DFT results

formula  system  theory  remark  solution energy (taking up rock-salt BaO and giving off monoclinic HfO2) [eV per Ba]
unsupported 6-cation-layer (001) slab cleaved from ferroelectric o-HfO2 (Pca21)  c polar, 52 Å² 1×2 cell, 2 × (OH⁻ on the P+ surface, H⁺ on the P− surface), 1 Ba replacing Hf in the outermost cation layer at P+, 1 oxygen vacancy per cell  r2SCAN on r2SCAN+rVV10 geometries  not checked against measurements  -1.880